DFT results

crystal; space group; system; method; remark; result
ferroelectric orthorhombic HfO2; -; substitutional nitrogen impurity at the oxygen site, O site in a shell of 3 Hf, mean radius 2.10 Å, charge states 0 and -1 with net moments of 1 μB and 0 μB respectively, the -1 state being metastable; r2SCAN meta-GGA; -; "ΔQ (0/-1) 2.88 amu^½ Å; ΔR_max between charge states 0 and -1 0.13 Å"
AlN; -; nitrogen self-interstitial, overall spin moment 2 μB when the defect charge is +1, 1 μB when it is 0; HSE06 hybrid DFT; -; "ΔQ (+1/0) 2.07 amu^½ Å; ΔR_max between charge states +1 and 0 0.37 Å"
m-ZrO2; -; substitutional silver impurity at the zirconium site, overall spin moment 0 μB when the defect charge is -1, 1 μB when it is -2; r2SCAN meta-GGA; -; "ΔQ (-1/-2) 2.94 amu^½ Å; ΔR_max between charge states -1 and -2 0.24 Å"
4H-SiC; -; substitutional vanadium impurity at the silicon site paired with interstitial hydrogen, Si_k site, net magnetic moment 1 μB when the charge is -1 and 2 μB when it is -2; HISS; -; "ΔQ (-1/-2) 0.62 amu^½ Å; ΔR_max between charge states -1 and -2 0.07 Å"
alpha-Al2O3; -; substitutional germanium impurity at the aluminum site, overall spin moment 1 μB when the defect charge is 0, 0 μB when it is -1; HSE06 hybrid DFT; one charge is never the lowest (negative U); "ΔQ (0/-1) 2.10 amu^½ Å; ΔR_max between charge states 0 and -1 0.17 Å"
diamond cubic Si; Fd-3m; Sn on Si's site next to Te on Si's site, net spin 1 μB at charge +1 and 0 μB at charge 0; HSE06 hybrid DFT; depends on the cell's size; "ΔQ (+1/0) 0.40 amu^½ Å; ΔR_max between charge states +1 and 0 0.03 Å"